Simulation summary

hexagonal Co2P; PBEsol+DMFT; largest lasting moment of a d shell in the paramagnet 0.418 μB; largest instantaneous moment of a d shell 1.436 μB
Pt5NiAs (Pmmm, #47), substitutional zinc on the arsenic site, site fraction 1/4; PBEsol+DMFT; largest lasting moment of a d shell in the paramagnet 0.516 μB; largest instantaneous moment of a d shell 1.064 μB